Computed values

At the r²SCAN level, Sr4YbF10 (I4/mmm, no. 139) shows an interband imaginary permittivity ε″ at 0.5 eV of 0.10, an interband imaginary permittivity ε″ at 0.75 eV of 0.07, an interband imaginary permittivity ε″ at 1 eV of 0.05, an interband imaginary permittivity ε″ at 1.25 eV of 0.17, an interband imaginary permittivity ε″ at 1.5 eV of 0.44 and an interband imaginary permittivity ε″ at 2 eV of 0.54. At the r²SCAN level, LaRh2Ga3 (Cmcm, no. 63) shows an interband imaginary permittivity ε″ at 0.5 eV of 46, an interband imaginary permittivity ε″ at 0.75 eV of 46, an interband imaginary permittivity ε″ at 1 eV of 38, an interband imaginary permittivity ε″ at 1.25 eV of 30, an interband imaginary permittivity ε″ at 1.5 eV of 24 and an interband imaginary permittivity ε″ at 2 eV of 15. At the r2SCAN+rVV10 level, Na3Sr2YbBiAs2 (Amm2, no. 38) shows an interband imaginary permittivity ε″ at 3 eV of 12 and an interband imaginary permittivity ε″ at 5 eV of 7.1. According to r²SCAN, Y2PdAl6 (P-3m1) has an interband imaginary permittivity ε″ at 3 eV of 15 and an interband imaginary permittivity ε″ at 5 eV of 7.6. According to r²SCAN, orthorhombic nickel monosilicide (Pnma, no. 62) has an interband imaginary permittivity ε″ at 3 eV of 13 and an interband imaginary permittivity ε″ at 5 eV of 16. At the r²SCAN level, CaPdPtGa2 (I-4m2) shows an interband imaginary permittivity ε″ at 0.5 eV of 90, an interband imaginary permittivity ε″ at 0.75 eV of 65, an interband imaginary permittivity ε″ at 1 eV of 38, an interband imaginary permittivity ε″ at 1.25 eV of 28, an interband imaginary permittivity ε″ at 1.5 eV of 21 and an interband imaginary permittivity ε″ at 2 eV of 12. At the r²SCAN level, NiAlSi (R-3m, no. 166) shows an interband imaginary permittivity ε″ at 3 eV of 18 and an interband imaginary permittivity ε″ at 5 eV of 11. At the r²SCAN level, Mg8AgIn2 (P4/mmm, no. 123) shows an interband imaginary permittivity ε″ at 3 eV of 5.0 and an interband imaginary permittivity ε″ at 5 eV of 0.93. According to r²SCAN, Ca3Pd2Ga3Ge (P-62m, no. 189) has an interband imaginary permittivity ε″ at 0.5 eV of 82, an interband imaginary permittivity ε″ at 0.75 eV of 50, an interband imaginary permittivity ε″ at 1 eV of 29, an interband imaginary permittivity ε″ at 1.25 eV of 26, an interband imaginary permittivity ε″ at 1.5 eV of 24 and an interband imaginary permittivity ε″ at 2 eV of 17. At the r²SCAN level, Ba2AuSi3 (Fmmm, no. 69) shows an interband imaginary permittivity ε″ at 3 eV of 12 and an interband imaginary permittivity ε″ at 5 eV of 8.1. At the r²SCAN level, MgZrPdAg (F-43m, no. 216) shows an interband imaginary permittivity ε″ at 3 eV of 10 and an interband imaginary permittivity ε″ at 5 eV of 8.7. According to r2SCAN+rVV10, MgSn2Bi (P21/m, no. 11) has an interband imaginary permittivity ε″ at 3 eV of 12 and an interband imaginary permittivity ε″ at 5 eV of 4.5. According to r²SCAN, MnCuAl2 (P4/mmm, no. 123) has an interband imaginary permittivity ε″ at 3 eV of 15 and an interband imaginary permittivity ε″ at 5 eV of 10. According to r²SCAN, La3Ni2Ga3 (C2/m) has an interband imaginary permittivity ε″ at 0.5 eV of 74, an interband imaginary permittivity ε″ at 0.75 eV of 49, an interband imaginary permittivity ε″ at 1 eV of 37, an interband imaginary permittivity ε″ at 1.25 eV of 33, an interband imaginary permittivity ε″ at 1.5 eV of 28 and an interband imaginary permittivity ε″ at 2 eV of 21. According to r²SCAN, Mg3GaAl (Immm) has an interband imaginary permittivity ε″ at 0.5 eV of 99, an interband imaginary permittivity ε″ at 0.75 eV of 64, an interband imaginary permittivity ε″ at 1 eV of 62, an interband imaginary permittivity ε″ at 1.25 eV of 54, an interband imaginary permittivity ε″ at 1.5 eV of 52 and an interband imaginary permittivity ε″ at 2 eV of 31. According to r2SCAN+rVV10, PtPb3Bi (P42/mnm, no. 136) has an interband imaginary permittivity ε″ at 0.5 eV of 96, an interband imaginary permittivity ε″ at 0.75 eV of 89, an interband imaginary permittivity ε″ at 1 eV of 67, an interband imaginary permittivity ε″ at 1.25 eV of 48, an interband imaginary permittivity ε″ at 1.5 eV of 39 and an interband imaginary permittivity ε″ at 2 eV of 26. At the r²SCAN level, YHfRu2 (Fm-3m) shows an interband imaginary permittivity ε″ at 3 eV of 12 and an interband imaginary permittivity ε″ at 5 eV of 11. At the r²SCAN level, CuAgGa4 (P4/mmm) shows an interband imaginary permittivity ε″ at 3 eV of 9.0 and an interband imaginary permittivity ε″ at 5 eV of 3.6. According to r²SCAN, Cu3Zn (I4/mmm, no. 139) has an interband imaginary permittivity ε″ at 0.5 eV of 11, an interband imaginary permittivity ε″ at 0.75 eV of 3.1, an interband imaginary permittivity ε″ at 1 eV of 1.5, an interband imaginary permittivity ε″ at 1.25 eV of 1.0, an interband imaginary permittivity ε″ at 1.5 eV of 0.77 and an interband imaginary permittivity ε″ at 2 eV of 1.4. At the r2SCAN+rVV10 level, La3ZnN (Pm-3m, no. 221) shows an interband imaginary permittivity ε″ at 3 eV of 5.6 and an interband imaginary permittivity ε″ at 5 eV of 8.3. According to r²SCAN, CaAgAl6 (P4/mmm) has an interband imaginary permittivity ε″ at 3 eV of 22 and an interband imaginary permittivity ε″ at 5 eV of 3.4. According to r²SCAN, BaNiCuGe2 (I-4m2, no. 119) has an interband imaginary permittivity ε″ at 3 eV of 8.3 and an interband imaginary permittivity ε″ at 5 eV of 7.4. At the r²SCAN level, Hf3Pd4P3 (Pnma, no. 62) shows an interband imaginary permittivity ε″ at 3 eV of 16 and an interband imaginary permittivity ε″ at 5 eV of 8.8. At the r²SCAN level, Sr4AgIn3 (P4/mmm, no. 123) shows an interband imaginary permittivity ε″ at 0.5 eV of 48, an interband imaginary permittivity ε″ at 0.75 eV of 29, an interband imaginary permittivity ε″ at 1 eV of 16, an interband imaginary permittivity ε″ at 1.25 eV of 20, an interband imaginary permittivity ε″ at 1.5 eV of 13 and an interband imaginary permittivity ε″ at 2 eV of 8.5.